{"compound": "Ga3Ge2As3", "space_group": "I213", "method": "a learned potential, on slabs that it relaxed and DFT didn't", "average surface energy of the equilibrium crystal shape from slabs relaxed with a machine-learned potential rather than DFT [J/m^2]": 0.92, "area fraction of the dominant facet family in the Wulff shape (MLIP-relaxed slabs, no DFT relaxation) [%]": 72, "flatness of the equilibrium crystal shape from slabs relaxed with a machine-learning potential rather than DFT": 1, "equilibrium crystal shape (ECS) elongation from MLFF-relaxed slabs without DFT relaxation": 1, "ECS sphericity from MLFF-relaxed slabs without DFT relaxation": 0.95}
{"compound": "(11-3)-oriented double perovskite Sr2CaTeO6 surface", "method": "DFT (r2SCAN)", "surface energy [J/m^2]": 1.4}
{"compound": "SrCu2Al3", "space_group": "P6/mmm, No. 191", "method": "RPA on RPBE's orbitals, for r2SCAN's lowest face", "γ_RPA [J/m^2]": 1.18}
{"compound": "Na3Y4AgSe2S6", "space_group": "R-3m", "method": "DFT (r2SCAN)", "volumetric mass density [g/cc]": 3.97, "decomposition energy (negative if stable) [meV/atom]": 30, "cohesive energy per atom [eV/atom]": 4.78}
{"compound": "ZrNi2Cu3", "space_group": "Imm2", "method": "DFT (r2SCAN)", "net spin moment [μB per atom]": 0.0}
{"compound": "BaPdO3", "space_group": "P63/mmc, No. 194", "method": "DFT (r2SCAN)", "volume per atom [A^3/atom]": 14}
{"compound": "Ba3AlTe4Br", "space_group": "I4/mcm, No. 140", "method": "r2SCAN+rVV10", "net spin moment [μB per atom]": 0.0}
{"compound": "Co12Pt17", "space_group": "I-43m, No. 217", "method": "DFT (r2SCAN)", "net spin moment [μB per atom]": 1.1}
{"compound": "CdIn2GeP4", "space_group": "Pmn21", "system": "(210) surface", "method": "r2SCAN+rVV10", "surface energy [J/m^2]": 0.8}
{"compound": "Ba7Ta8O24", "space_group": "I4/mmm, No. 139", "method": "DFT (r2SCAN)", "bulk elastic modulus [GPa]": 200}
{"compound": "(0001)-oriented Hf2CI2 surface", "space_group": "P-3c1, No. 165", "method": "r2SCAN+rVV10", "surface energy [J/m^2]": 0.1}
{"compound": "PbBi2O4", "space_group": "C2", "method": "vdW-DF-cx", "ΔEf [eV/atom]": -1.2}
{"compound": "Ag2BiCu4O8", "space_group": "P2/m, No. 10", "method": "DFT (r2SCAN)", "volumetric mass density [g/cc]": 6.95, "decomposition energy (negative if stable) [meV/atom]": 91, "cohesive energy per atom [eV/atom]": 3.71, "N(EF) [per eV per atom]": 0.13}
{"compound": "NbSeF9", "space_group": "R3, No. 146", "method": "a fit to the RPA's screening (on r2SCAN's bands)", "range-separation parameter μ [Å⁻¹]": 1.33}
{"compound": "Cs3Pt2Se4", "space_group": "C2/c, No. 15", "method": "DFT (PBEsol)", "net spin moment [μB per atom]": 0.0}
{"compound": "Cs2KYH6", "space_group": "Fm-3m, No. 225", "system": "gap: HSE06, wavelength: 589, thickness: 500", "method": "r2SCAN with independent particles and HSE06's gap, where absorption reaches 1 per μm", "threshold energy hν for an absorption coefficient of 1 per micron [eV]": 3.90}
{"compound": "Ac2IrN3", "space_group": "Immm, No. 71", "method": "r2SCAN+rVV10", "volume per atom [A^3/atom]": 17}
{"compound": "BaBe13", "space_group": "P4/mbm", "method": "DFT (r2SCAN)", "volume per atom [A^3/atom]": 11}
{"compound": "Gd2RhAg", "space_group": "P4/mmm, No. 123", "system": "neutral Rh vacancy defect (Vac_Rh), Rh-rich regime", "method": "DFT (r2SCAN)", "E_f [eV]": 1.8}
{"compound": "Zn15PdSn8O32", "space_group": "C2/m", "method": "r2SCANh", "calculated band-gap energy [eV]": 1.2}
{"compound": "AgBiCu15Ga8Al7Te32", "space_group": "P1", "method": "HSEsol", "net spin moment [μB per atom]": 0.0}
{"compound": "Sn9Sb6OSe2", "space_group": "P1, No. 1", "method": "DFT (r2SCAN)", "calculated band-gap energy [eV]": 0.0}
{"compound": "Sc2Mo3O12", "space_group": "Pbcn", "method": "DFT (r2SCAN)", "volume per atom [A^3/atom]": 18}
{"compound": "(201)-oriented Al5Mo7N14 surface", "space_group": "C2221, No. 20", "method": "DFT (r2SCAN)", "surface energy [J/m^2]": 2.4}